{"compound": "trigonal Se", "space_group": "P3221", "method": "r2SCAN+D3(BJ)", "conduction-band effective mass [m0]": 0.22}
{"compound": "Ga3Se2S", "system": "freestanding sheet", "method": "r2SCAN meta-GGA", "remark": "doubtful", "conduction-band effective mass [m0]": 0.21}
{"compound": "Ge2N2O", "space_group": "Cmc2_1, no. 36", "system": "(100) plane strained biaxially by -3.6%", "method": "DFT (PBEsol)", "conduction-band effective mass [m0]": 0.32}
{"compound": "Al2Mg3N4", "space_group": "C2/c, no. 15", "system": "(100) plane strained biaxially by +3%", "method": "DFT-LDA", "conduction-band effective mass [m0]": 0.25}
{"compound": "TiSiC2", "space_group": "R3m", "method": "r2SCAN+D3(BJ)-ATM", "conduction-band effective mass [m0]": 0.71}
{"compound": "LiZnP", "space_group": "F-43m", "system": "+1% biaxial strain in the (001) plane", "method": "mBJ", "remark": "doubtful: the result may have an error that comes from the set-up or the analysis", "conduction-band effective mass [m0]": 0.35}
{"compound": "Al8GaInP10", "space_group": "Cm, no. 8", "method": "DFT (PBE)", "remark": "doubtful", "conduction-band effective mass [m0]": 0.35}
{"compound": "Al3PAsSb", "space_group": "P3m1, no. 156", "method": "DFT (PBE)", "conduction-band effective mass [m0]": 0.15}
{"compound": "AlGa5P6", "space_group": "C222, no. 21", "system": "(001) plane strained biaxially by -2.4%", "method": "r2SCAN meta-GGA", "conduction-band effective mass [m0]": 0.33}
{"compound": "Zr3HfO8", "space_group": "Pmm2", "system": "+2% uniaxial strain along [001]", "method": "RPBE", "conduction-band effective mass [m0]": 0.88}
{"compound": "TiLu2MgO6", "space_group": "P4/mmm, no. 123", "method": "DFT (PBEsol)", "remark": "doubtful", "conduction-band effective mass [m0]": 0.55}
{"compound": "AsSbSTe2", "system": "freestanding sheet, biaxially strained in plane by +3%", "method": "DFT (PBEsol)", "conduction-band effective mass [m0]": 0.08}